Calculated properties

[r²SCAN] Ta6NbIr (space group Cmmm): quadrupole coupling size (Ir) = 40.8 MHz, highest NQR line (Ir) = 20.9 MHz
[r2SCAN+rVV10] hexagonal Y6IrSb2 (space group P-62m): field gradient Vzz (Ir) = 22.3 ×10²¹ V/m², field gradient's asymmetry (Ir) = 0.00, quadrupole coupling size (Ir) = 440 MHz, highest NQR line (Ir) = 220 MHz
[r²SCAN] SmN (space group Fm-3m): energy above hull = 0.0 meV/atom
[r²SCAN] RbZn(HSeO3)2Br (space group P2/c), at 300 K: median speed (heat carriers along the best direction) = 1.4 km/s, median lifetime (heat carriers along the best direction) = 6.1 ps
[r²SCAN] MnFe14Si (space group Cmmm): bulk modulus = 158 GPa
[r²SCAN] Ca8Mg2Au (space group C2/m), 197Au Mössbauer spectrum: quadrupole splitting (Au) = -2.66 mm/s, field gradient Vzz (Au) = -24.0 ×10²¹ V/m², field gradient's asymmetry (Au) = 0.51
[r²SCAN] monoclinic HfO2 (space group P21/c), Ba on Hf's site next to C on O's site (remark: Ba_Hf–C_O(-1) is lower with its parts further apart): transition level above valence band (+1/-1) = 2.56 eV
[r2SCAN + spin-orbit coupling] orthorhombic CuNiGeS4 (space group Imma): magnetic anisotropy constant = 0.038 MJ/m³, magnetic anisotropy energy = 0.028 meV per magnetic atom
[HSE06 + spin-orbit coupling] orthorhombic LiLaGe2 (space group Pnma), electrons: Seebeck coefficient at 900 K (doping 1e+20 per cm³) = -1 μV/K
[r2SCAN+rVV10 with HSE06 band edges] tetragonal YSi2(001)/pyrochlore La2Sn2O7(100) contact (remark: this method failed a lab check: a barrier's change between two metals on one substrate): electron barrier = 0.72 eV, hole barrier = 3.72 eV
[r2SCAN with HSE06 band edges] brookite TiO2 (space group Pbca), interstitial titanium (remark: further charges may be stable): transition level below conduction band (+4/+3) = 0.59 eV, transition level below conduction band (+3/+2) = 0.51 eV
[HSE06 + spin-orbit coupling] triclinic Bi2B8O15 (space group P-1), holes: highest power factor over relaxation time (300 K) = 3.3 ×10¹⁰ W/(m K² s), highest power factor over relaxation time (600 K) = 6.1 ×10¹⁰ W/(m K² s), highest power factor over relaxation time (900 K) = 9.0 ×10¹⁰ W/(m K² s)